{"compound": "ScCrC2", "space_group": "P63/mmc, #194", "method": "r2SCAN, harmonic", "frequency of the lowest-lying optic mode at the Brillouin-zone centre (r²SCAN, imaginary taken as negative) [cm-1]": 172, "highest optical phonon frequency at the Gamma point calculated with r2SCAN without LO/TO splitting [cm-1]": 871, "DFT (r2SCAN) frequency of the lowest-lying period-doubling lattice mode (imaginary taken as negative) [cm-1]": 103, "r2SCAN most negative phonon frequency (0 if no imaginary modes) [cm-1]": 0, "upper limit of the r2SCAN phonon spectrum [cm-1]": 871, "average phonon frequency ⟨ω⟩ calculated with r2SCAN [cm-1]": 418}
{"compound": "Ti4Cd2N", "space_group": "Fd-3m, #227", "method": "r2SCAN+rVV10, harmonic", "frequency of the lowest-lying optic mode at the Brillouin-zone centre (r²SCAN, imaginary taken as negative) [cm-1]": 48, "highest optical phonon frequency at the Gamma point calculated with r2SCAN without LO/TO splitting [cm-1]": 443, "DFT (r2SCAN) frequency of the lowest-lying period-doubling lattice mode (imaginary taken as negative) [cm-1]": 40, "r2SCAN most negative phonon frequency (0 if no imaginary modes) [cm-1]": 0, "upper limit of the r2SCAN phonon spectrum [cm-1]": 443, "average phonon frequency ⟨ω⟩ calculated with r2SCAN [cm-1]": 221}
{"compound": "TaPd", "space_group": "P4/nmm, #129", "method": "r2SCAN, harmonic", "frequency of the lowest-lying optic mode at the Brillouin-zone centre (r²SCAN, imaginary taken as negative) [cm-1]": 135, "highest optical phonon frequency at the Gamma point calculated with r2SCAN without LO/TO splitting [cm-1]": 198, "DFT (r2SCAN) frequency of the lowest-lying period-doubling lattice mode (imaginary taken as negative) [cm-1]": 55, "r2SCAN most negative phonon frequency (0 if no imaginary modes) [cm-1]": 0, "upper limit of the r2SCAN phonon spectrum [cm-1]": 211, "average phonon frequency ⟨ω⟩ calculated with r2SCAN [cm-1]": 138}
{"compound": "rocksaline MgMoN2", "method": "r2SCAN, harmonic", "frequency of the lowest-lying optic mode at the Brillouin-zone centre (r²SCAN, imaginary taken as negative) [cm-1]": 123, "highest optical phonon frequency at the Gamma point calculated with r2SCAN without LO/TO splitting [cm-1]": 793, "DFT (r2SCAN) frequency of the lowest-lying period-doubling lattice mode (imaginary taken as negative) [cm-1]": 80, "r2SCAN most negative phonon frequency (0 if no imaginary modes) [cm-1]": 0, "upper limit of the r2SCAN phonon spectrum [cm-1]": 798, "average phonon frequency ⟨ω⟩ calculated with r2SCAN [cm-1]": 456}
{"compound": "SrTiN2", "space_group": "P4/nmm, #129", "method": "r2SCAN, harmonic", "frequency of the lowest-lying optic mode at the Brillouin-zone centre (r²SCAN, imaginary taken as negative) [cm-1]": 113, "highest optical phonon frequency at the Gamma point calculated with r2SCAN without LO/TO splitting [cm-1]": 824, "DFT (r2SCAN) frequency of the lowest-lying period-doubling lattice mode (imaginary taken as negative) [cm-1]": 72, "r2SCAN most negative phonon frequency (0 if no imaginary modes) [cm-1]": 0, "upper limit of the r2SCAN phonon spectrum [cm-1]": 848, "average phonon frequency ⟨ω⟩ calculated with r2SCAN [cm-1]": 349}
{"compound": "Sr2MgBi2", "space_group": "Cmc21, #36", "method": "r2SCAN+rVV10, harmonic", "frequency of the lowest-lying optic mode at the Brillouin-zone centre (r²SCAN, imaginary taken as negative) [cm-1]": 47, "highest optical phonon frequency at the Gamma point calculated with r2SCAN without LO/TO splitting [cm-1]": 238, "DFT (r2SCAN) frequency of the lowest-lying period-doubling lattice mode (imaginary taken as negative) [cm-1]": 17, "r2SCAN most negative phonon frequency (0 if no imaginary modes) [cm-1]": 0, "upper limit of the r2SCAN phonon spectrum [cm-1]": 258, "average phonon frequency ⟨ω⟩ calculated with r2SCAN [cm-1]": 109}
{"compound": "Li2Mo3S4", "space_group": "P1, #1", "method": "r2SCAN, harmonic", "frequency of the lowest-lying optic mode at the Brillouin-zone centre (r²SCAN, imaginary taken as negative) [cm-1]": 108, "highest optical phonon frequency at the Gamma point calculated with r2SCAN without LO/TO splitting [cm-1]": 451, "DFT (r2SCAN) frequency of the lowest-lying period-doubling lattice mode (imaginary taken as negative) [cm-1]": 41, "r2SCAN most negative phonon frequency (0 if no imaginary modes) [cm-1]": 0, "upper limit of the r2SCAN phonon spectrum [cm-1]": 464, "average phonon frequency ⟨ω⟩ calculated with r2SCAN [cm-1]": 264}
{"compound": "InPb2Sb", "space_group": "I-42d, #122", "method": "r2SCAN+rVV10, harmonic", "frequency of the lowest-lying optic mode at the Brillouin-zone centre (r²SCAN, imaginary taken as negative) [cm-1]": 10, "highest optical phonon frequency at the Gamma point calculated with r2SCAN without LO/TO splitting [cm-1]": 147, "DFT (r2SCAN) frequency of the lowest-lying period-doubling lattice mode (imaginary taken as negative) [cm-1]": 9, "r2SCAN most negative phonon frequency (0 if no imaginary modes) [cm-1]": 0, "upper limit of the r2SCAN phonon spectrum [cm-1]": 150, "average phonon frequency ⟨ω⟩ calculated with r2SCAN [cm-1]": 90}
{"compound": "CaRh2O4", "space_group": "Pnma, #62", "method": "r2SCAN, harmonic", "frequency of the lowest-lying optic mode at the Brillouin-zone centre (r²SCAN, imaginary taken as negative) [cm-1]": 97, "highest optical phonon frequency at the Gamma point calculated with r2SCAN without LO/TO splitting [cm-1]": 662, "DFT (r2SCAN) frequency of the lowest-lying period-doubling lattice mode (imaginary taken as negative) [cm-1]": 49, "r2SCAN most negative phonon frequency (0 if no imaginary modes) [cm-1]": 0, "upper limit of the r2SCAN phonon spectrum [cm-1]": 668, "average phonon frequency ⟨ω⟩ calculated with r2SCAN [cm-1]": 376}
{"compound": "Na2MgGeTe4", "space_group": "I-42m, #121", "method": "r2SCAN, harmonic", "frequency of the lowest-lying optic mode at the Brillouin-zone centre (r²SCAN, imaginary taken as negative) [cm-1]": 52, "highest optical phonon frequency at the Gamma point calculated with r2SCAN without LO/TO splitting [cm-1]": 268, "DFT (r2SCAN) frequency of the lowest-lying period-doubling lattice mode (imaginary taken as negative) [cm-1]": 26, "r2SCAN most negative phonon frequency (0 if no imaginary modes) [cm-1]": 0, "upper limit of the r2SCAN phonon spectrum [cm-1]": 284, "average phonon frequency ⟨ω⟩ calculated with r2SCAN [cm-1]": 114}
{"compound": "A15 Nb3Si", "space_group": "Pm-3n, #223", "method": "r2SCAN, harmonic", "frequency of the lowest-lying optic mode at the Brillouin-zone centre (r²SCAN, imaginary taken as negative) [cm-1]": 22, "highest optical phonon frequency at the Gamma point calculated with r2SCAN without LO/TO splitting [cm-1]": 266, "DFT (r2SCAN) frequency of the lowest-lying period-doubling lattice mode (imaginary taken as negative) [cm-1]": 82, "r2SCAN most negative phonon frequency (0 if no imaginary modes) [cm-1]": 0, "upper limit of the r2SCAN phonon spectrum [cm-1]": 285, "average phonon frequency ⟨ω⟩ calculated with r2SCAN [cm-1]": 173}
{"compound": "TaZn3", "space_group": "Pm-3m", "method": "r2SCAN, harmonic", "frequency of the lowest-lying optic mode at the Brillouin-zone centre (r²SCAN, imaginary taken as negative) [cm-1]": 141, "highest optical phonon frequency at the Gamma point calculated with r2SCAN without LO/TO splitting [cm-1]": 224, "DFT (r2SCAN) frequency of the lowest-lying period-doubling lattice mode (imaginary taken as negative) [cm-1]": 85, "r2SCAN most negative phonon frequency (0 if no imaginary modes) [cm-1]": 0, "upper limit of the r2SCAN phonon spectrum [cm-1]": 236, "average phonon frequency ⟨ω⟩ calculated with r2SCAN [cm-1]": 156}